diamond cubic elemental silicon, substitutional N impurity complexed with a substitutional Au impurity, defect charge -1, Cs point symmetry by PBEsol at r2SCAN's lattice -> mean distance from N to 3 Si neighbours (for the defect's N, 64-site cell, one k-point) 1.852 Å
4H-carborundum, N substituting for C complexed with Mg substituting for Si, 4H, q = -1, Cs symmetry by r2SCAN -> mean distance from N to 3 Si neighbours (for the defect's N) 1.820 Å, net spin moment 0 μB